Simulation summary

bare TiN(100), bis(ethylcyclopentadienyl)ruthenium adsorbed on a full inhibitor layer of acetic acid (bound by AcOH → C2H3O2* + ½ H2; 5.6 per nm²), less one molecule per cell,, 1.78 nm² cell by r2SCAN+rVV10 (remark: its electronic state is in doubt) -> nearest-neighbour distance from the molecule's C to surface Ti 2.99 angstrom, vertical distance of the precursor's Ru above the undisturbed layer's highest heavy atom 0.9 angstrom, net Bader charge on the adsorbed molecule 0.02 e